{"formula": "Rb2PbPuTe4", "sg": "P2/m", "xc": "r²SCAN+rVV10", "d_NN(Pu–Te) [Å]": 3.04, "d_NN(Pb–Te) [Å]": 3.24, "d_NN(Rb–Te) [Å]": 3.58}
{"formula": "Hf6Rh7Al16", "sg": "Fm-3m", "xc": "r2SCAN", "d_NN(Rh–Al) [Å]": 2.49, "d_NN(Hf–Al) [Å]": 2.83}
{"formula": "RbRh5S8", "sg": "C2/m", "xc": "r2SCAN", "d_NN(Rh–S) [Å]": 2.31, "d_NN(Rb–S) [Å]": 3.34}
{"formula": "HgAs2", "sg": "C2/m", "xc": "r²SCAN+rVV10", "d_NN(As–As) [Å]": 2.44, "d_NN(Hg–As) [Å]": 2.59}
{"formula": "YCuSe2", "sg": "Pnma", "xc": "r2SCAN", "d_NN(Cu–Se) [Å]": 2.41, "d_NN(Y–Se) [Å]": 2.78}
{"formula": "Ti2NbV2B6", "sg": "Cmmm", "xc": "r2SCAN", "d_NN(B–B) [Å]": 1.79, "d_NN(V–B) [Å]": 2.29, "d_NN(Ti–B) [Å]": 2.31, "d_NN(Nb–B) [Å]": 2.39}
{"formula": "La3CoAl", "sg": "C2/m", "xc": "r2SCAN", "d_NN(La–Co) [Å]": 2.36, "d_NN(Al–Al) [Å]": 2.63, "d_NN(La–Al) [Å]": 3.26}
{"formula": "HfCo2B2", "sg": "I4/mmm", "xc": "r2SCAN", "d_NN(B–B) [Å]": 1.97, "d_NN(Co–B) [Å]": 2.06, "d_NN(Hf–B) [Å]": 2.62}
{"formula": "Lu2NCl3", "sg": "C2/m", "xc": "r²SCAN+rVV10", "d_NN(Lu–N) [Å]": 2.17, "d_NN(Lu–Cl) [Å]": 2.68}
{"formula": "RbCuThTe3", "sg": "Cmcm", "xc": "r²SCAN+rVV10", "d_NN(Cu–Te) [Å]": 2.64, "d_NN(Th–Te) [Å]": 3.09, "d_NN(Rb–Te) [Å]": 3.61}
{"formula": "GdCuGa3", "sg": "I4mm", "xc": "r2SCAN", "d_NN(Cu–Ga) [Å]": 2.34, "d_NN(Gd–Ga) [Å]": 3.07}
{"formula": "LiBa2AuBi2", "sg": "P-6m2", "xc": "r²SCAN+rVV10", "d_NN(Au–Bi) [Å]": 2.85, "d_NN(Li–Bi) [Å]": 2.85, "d_NN(Ba–Au) [Å]": 3.66}
{"formula": "Rb3Ce2USe6", "sg": "C2/m", "xc": "r²SCAN+rVV10", "d_NN(U–Se) [Å]": 2.97, "d_NN(Ce–Se) [Å]": 3.00, "d_NN(Rb–Se) [Å]": 3.44}
{"formula": "Sc6BiSb5", "sg": "C2/m", "xc": "r²SCAN+rVV10", "d_NN(Sc–Sb) [Å]": 2.91, "d_NN(Sc–Bi) [Å]": 2.97}
{"formula": "Sc3Sb2S", "sg": "P-3m1", "xc": "r2SCAN", "d_NN(Sc–S) [Å]": 2.70, "d_NN(Sc–Sb) [Å]": 2.90}
{"formula": "Sr6RhAu2N", "sg": "P21/c", "xc": "r2SCAN", "d_NN(Sr–N) [Å]": 2.60, "d_NN(Sr–Rh) [Å]": 2.96, "d_NN(Sr–Au) [Å]": 3.16}